Computed values

According to PET-OMat-S (machine-learned potential), the Nb-V-Cu compound NbVCu8 in No. 65 has an energy of formation of 0.05 eV per atom.

At the r2SCAN+rVV10 level, WSnS2Te2 in No. 187 shows an energy of formation of -0.19 eV per atom.

At the MACE-MPA-0+D3(BJ) (machine-learned potential) level, TaCaNO2 in No. 140 shows an energy of formation of -2.57 eV per atom.

According to r²SCAN, CsVS3 (cesium vanadium sulfide) in No. 20 has an energy of formation of -1.18 eV per atom.

At the HSE level, Sr3VBiO8 (strontium vanadium bismuth oxide) in No. 160 shows an energy of formation of -2.30 eV per atom.

At the MACE-MPA-0+D3(BJ) (machine-learned potential) level, In5GaNP4As in R3 shows an energy of formation of -0.17 eV per atom.

According to PET-OMAD-S (machine-learned potential), Ge6Se5Te in No. 12 has an energy of formation of -0.21 eV per atom.

At the GGA-PBEsol level, HfGeO4 (hafnium germanate) in No. 113 shows an energy of formation of -2.55 eV per atom.